DFT results

Formula  Symmetry  Case  Method  Remark  Result
Σ33 (714)[11-2] symmetric tilt grain boundary in CsCl-type IrAl  -  -  PBEsol  not checked against measurements  grain boundary formation energy 1.542 J/m2
charge-compensated Y/Si co-doped polar orthorhombic HfO2 (Pca2_1) with Y on 12.5% and Si on 6.25% of cation sites and vacancies on 3.12% of O sites  -  fully relaxed, single Hf26Y4Si2O62 SQS  HSE06  not checked against measurements; the polar phase is strongly distorted  B_VRH 140 GPa; shear modulus (Voigt–Reuss–Hill average) 69 GPa
symmetric Σ9 (221)[1-10] tilt boundary with Si-for-Al substitution in NiAl (CsCl prototype)  -  areal solute density 1.35 atoms/nm²  r²SCAN  not checked against measurements; a lower structure may exist  segregation energy relative to the equivalent site in bulk NiAl (negative if bound), most stable site -0.42 eV
low-density amorphous structure of InGaZnO4 at 5.24 grams per cubic centimetre  -  O atom (bonded to 1 In, 1 Ga and 2 Zn; 3.28 Å from the defect) at an O vacancy (charge 0; the missing O was bonded to 1 Ga and 2 Zn; nearest metals Ga at 1.4 Å, Zn at 1.6 Å, Zn at 2.4 Å, Zn at 3.2 Å and In at 3.5 Å)  r²SCAN  such values missed their lab check; a learned potential made the glass  C_Q(¹⁷O) -2.73 MHz; electric-field-gradient (EFG) asymmetry η 0.70
Nb  No. 229  interstitial Si atom (Si_i)  PBEsol on r²SCAN geometries  not checked against measurements  impurity formation energy of Si with μ_Si = E_bulk(Si) 1.64 eV
the reaction RhCl2* → RhCl* + Cl* on Rh(211) precovered with 5.6 CO per nm²  -  1.07 nm² cell  rev-vdW-DF2  this method puts whole depositions too far uphill  surface reaction energy ΔE, each adsorbate in its own cell 0.03 eV
splitting of CHNH* into CH* + NH* on the mixed nickel/silicon-terminated NiSi(111) surface  -  -  r²SCAN+rVV10//rev-vdW-DF2  the same calculation in rev-vdW-DF2 missed its lab check  ETS − EIS, with the adsorbed reactant as initial state 1.01 eV
Si(100)-(2×1), with one H on each dimer atom, then modified (H replaced by Br: 3.4 per nm²)  -  recoil ejection of Br from the surface, kick along the outward normal to the Br atom, which has 1 Br-Si bond to the surface and is outermost, 1.18 nm² cell at 0 K, one trajectory after a recoil of 5.018 eV  r²SCAN molecular dynamics  -  Br kinetic energy perpendicular to the surface at 16.19 fs 4.18 eV; Br kinetic energy perpendicular to the surface at 31.59 fs 3.14 eV; Br kinetic energy perpendicular to the surface at 53.59 fs 2.00 eV; Br kinetic energy perpendicular to the surface at 77.79 fs 1.19 eV; Br kinetic energy perpendicular to the surface at 110.79 fs 0.75 eV